Simulation summary

monoclinic hafnium oxide, substitutional As impurity at the O site (As_{O}), O site with 3 Hf ligands, mean bond length 2.08 Å, net spin moment 0 μB when the charge is +7 and 1 μB when it is +6 / HISS (remark: it has rearranged away from the named sites; one charge is never the lowest (negative U); an unsure charge correction; one vibration describes it poorly; such values missed their lab check) / Huang-Rhys parameter for charge state +7, from the relaxed geometry of charge state +6: 75 / effective mode energy in charge state +7, one-dimensional +7/+6 configuration coordinate: 31 meV / Huang-Rhys parameter for charge state +6, from the relaxed geometry of charge state +7: 89 / effective mode energy in charge state +6, one-dimensional +7/+6 configuration coordinate: 26 meV
alpha-quartz silica (space group No. 154), Si vacancy (V_{Si}), total spin moment of 0 μB in the -2 charge state and 1 μB in the -3 charge state / HSE06 (remark: a lower electronic state was found; an unsure charge correction; one vibration describes it poorly; from an extrapolated curve; such values missed their lab check) / Huang-Rhys parameter for charge state -3, from the relaxed geometry of charge state -2: 220